DFT results

SCAN predicts that TlNiFeS₂ in I4̄m2, tetragonal (remark: not the ground state) has a magnetic moment per atom of 0.63 Bohr magnetons per atom.

DFT-PBEsol predicts that a (111) thin film of PtFe₃ (~11 Å thick) has a magnetic moment per atom of 2.12 Bohr magnetons per atom.

AM05 gives a (001) thin film of Ni₃Fe₂ (approximately 13 Å thick, {110} in cubic notation, with cobalt replacing the outermost nickel) a magnetic moment per atom of 1.69 Bohr magnetons per atom.

DFT-PBEsol gives the (101̄0) face of MnCdTe₂ in P3̄m1, trigonal (3.7 Å thick layer) (remark: not the ground state) a magnetic moment per atom of 1.16 Bohr magnetons per atom.

DFT-PBEsol predicts that a (111) thin film of Pd (thickness of about 11 Å, with substitution of the outermost Pd by Co) has a magnetic moment per atom of 0.99 Bohr magnetons per atom.

DFT-PBE predicts that hexagonal VBaSe₃ has a magnetic moment per atom of 0.17 Bohr magnetons per atom.

DFT (LDA) predicts that a (101̄0) thin film of Ta₂C (thickness of about 8 Å, with substitution of the outermost Ta by V) has a magnetic moment per atom of 0.26 Bohr magnetons per atom.

DFT-PBEsol gives the (110) face of AlAuMn₂ in Pmmm, orthorhombic (6.7 Å thick layer) a magnetic moment per atom of 1.73 Bohr magnetons per atom.

DFT-PBE gives Ni₃FeO₄ in Pm3̄m, cubic (remark: not the ground state) a magnetic moment per atom of 1.24 Bohr magnetons per atom.

DFT-PBEsol gives the (010) surface of CoNiB in Ima2 (7.4 Å film) a magnetic moment per atom of 0.25 Bohr magnetons per atom.

DFT-PBEsol gives a (0001) thin film of Fe (thickness of about 10 Å, with substitution of the outermost Fe by Ru) (remark: doubtful) a magnetic moment per atom of 0.07 Bohr magnetons per atom.

DFT-PBE predicts that the (112̄0) face of TiInAs₂ in P3m1, trigonal (6.3 Å thick layer) has a magnetic moment per atom of 0.08 Bohr magnetons per atom.